| Crystal | Space group | Case | Functional | Heat of formation [eV atom⁻¹] |
|---|---|---|---|---|
| FeSi2P6 | P1 | non-spin-polarized | r2SCAN+rVV10 | -0.16 |